formula, symmetry, functional, DOS at the Fermi level [per eV per atom]
La3Au4Ga4, Immm, r2SCAN, 0.63